With r2SCAN, we obtain for LiB3F10 (space group P1) an atomic volume of 12.0 A^3/atom.